Task: estimate the GGA-PBEsol result for Cs2ZnSnTe4 in I-42m.
Answer: elastic constant C13 7.41 GPa, elastic constant C33 49.66 GPa, elastic constant C44 7.46 GPa, Poisson's ratio (Hill average) 0.282, longitudinal speed of sound in a polycrystal 2.328 km/s and transverse speed of sound in a polycrystal 1.282 km/s

Q: What does GGA-PBEsol give for MgNi$_{2}$Ga in P4/mmm?
A: The elastic constant C13 is 111.1 GPa, the elastic constant C33 is 128.4 GPa, the elastic constant C44 is 92.98 GPa and the Poisson's ratio (Hill average) is 0.336.

Task: estimate the GGA-PBEsol result for CsAuH$_{3}$ in I4/mmm.
Answer: elastic constant C13 12.62 GPa, elastic constant C33 24.62 GPa, elastic constant C44 10.26 GPa, Poisson's ratio (Hill average) 0.283, longitudinal speed of sound in a polycrystal 2.037 km/s and transverse speed of sound in a polycrystal 1.120 km/s

Task: estimate the GGA-PBEsol result for Fe$_{8}$Ir in I4/mmm.
Answer: elastic constant C13 169.8 GPa, elastic constant C33 311.9 GPa, elastic constant C44 131.6 GPa, largest spin moment on one atom 2.374 μB, Poisson's ratio (Hill average) 0.298 and longitudinal speed of sound in a polycrystal 5.801 km/s

Task: estimate the GGA-PBEsol result for SrSiAs$_{2}$ in I$\bar{4}$2d.
Answer: elastic constant C13 31.22 GPa, elastic constant C33 46.62 GPa, elastic constant C44 17.86 GPa, Poisson's ratio (Hill average) 0.319, longitudinal speed of sound in a polycrystal 4.133 km/s and transverse speed of sound in a polycrystal 2.130 km/s

Q: What does GGA-PBEsol give for Rh$_{2}$AgSi in P4/mmm?
A: The elastic constant C13 is 150.3 GPa, the elastic constant C33 is 252.5 GPa, the elastic constant C44 is 86.25 GPa, the Poisson's ratio (Hill average) is 0.327, the longitudinal speed of sound in a polycrystal is 5.437 km/s and the transverse speed of sound in a polycrystal is 2.756 km/s.

Q: What does GGA-PBEsol give for TaNiAl2 in P4/mmm?
A: The elastic constant C13 is 132.1 GPa, the elastic constant C33 is 223.6 GPa, the elastic constant C44 is 124.8 GPa, the Poisson's ratio (Hill average) is 0.282, the longitudinal speed of sound in a polycrystal is 5.726 km/s and the transverse speed of sound in a polycrystal is 3.155 km/s.

Q: What does GGA-PBEsol give for Sr$_{2}$SbBr in R$\bar{3}$m?
A: The elastic constant C13 is 16.95 GPa, the elastic constant C33 is 29.09 GPa, the elastic constant C44 is 16.20 GPa, the Poisson's ratio (Hill average) is 0.259, the longitudinal speed of sound in a polycrystal is 3.156 km/s and the transverse speed of sound in a polycrystal is 1.800 km/s.